Q: What does SCAN+rVV10 give for BiAg$_{3}$Se$_{4}$ (No. 121)?
A: The density of states within about 0.2 eV of the Fermi level is 0.487 states/eV per atom.

Task: estimate the PBEsol result for GaSr$_{3}$ (No. 123) (remark: without LO-TO splitting).
Answer: highest zone-center phonon frequency 118 cm⁻¹